First-principles data

Within hybrid DFT (HSE06), Ge on Si's site near the interface of HfO2/SiO2 on Si(001) (1.2 Å into the amorphous SiO2 from interface 2, the first interface of SiO2 with HfO2, at a site bonded to 4 O) (remark: one site in one model; one charge is only metastable; includes a wider rearrangement of the stack; this method missed its lab check) is found to have a transition level above valence band of Si (0/-1) of 1.46 eV, a transition level below conduction band of Si (0/-1) of -0.33 eV, a transition level above valence band of amorphous SiO2 (0/-1) of 5.05 eV, a transition level below conduction band of amorphous SiO2 (0/-1) of 2.42 eV, a transition level above valence band of amorphous HfO2 (0/-1) of 4.65 eV and a transition level below conduction band of amorphous HfO2 (0/-1) of 0.90 eV.